Crystal, Symmetry, Theory, Lightness (L*), "CIELAB a* (+ red, − green)", CIELAB b*, C* value in CIELAB color space
monoclinic InIr2Mg8, Cm, r²SCAN, 82, 2, -3, 3
Co2ZrAl, Fm-3m, r²SCAN, 73, 0.00, -4, 4
tetragonal Ni3Ge, I4/mmm, r²SCAN, 82, 0.00, 9, 9
tetragonal CuNi6W, P4/mmm, r²SCAN, 85, 1, 0.00, 1
Ba2Ni3Si5, Ibam, r²SCAN, 71, -1, 3, 3
Rh7Ge, Fm-3m, r²SCAN, 89, -1, 5, 5
monoclinic Sn2Pd8Se, C2/m, r²SCAN, 80, 0.00, 8, 8
hexagonal Ni3YSi2, P63/mmc, r²SCAN, 75, 3, 8, 9
tetragonal GaIr5Hf2B2, P4/mbm, r²SCAN, 74, 1, 0.00, 1
IrPdSi2, Pmc21, r²SCAN, 71, 4, -5, 6
orthorhombic GaRh2, Pnma, r²SCAN, 86, -2, 6, 7
orthorhombic Ni2ScB4, Immm, r²SCAN, 76, 0.00, 6, 6
hexagonal Al3MgCa3Ge2, P-62m, r²SCAN, 82, -1, 4, 4
orthorhombic BaLiGe2, Pnma, r²SCAN, 65, 2, -6, 7
tetragonal Al3Pt4Ca2Si, P-4m2, r²SCAN, 83, 2, 8, 8
Ta4Nb3Au, Pmmm, r²SCAN, 81, 2, 6, 7
hexagonal IrCeGeH, P-6m2, r²SCAN, 77, 7, 4, 8
tetragonal Al3ZnPt4Ca2, P-4m2, r²SCAN, 85, -1, 7, 8
tetragonal InNi2Zr2, P42/mnm, r²SCAN, 79, 0.00, 3, 3
PrSn2, Cmmm, r²SCAN, 78, 2, 3, 3
MgAg6Ga2, C2/m, r²SCAN, 88, 0.00, 3, 3
rhombohedral Ni2YCe2Si2, R-3m, r²SCAN, 79, 0.00, 6, 6
hexagonal Bi2NbHf6, P-62m, r²SCAN, 78, 2, 2, 3
Ag2Au3Zn8, C2/m, r²SCAN, 88, 3, 2, 4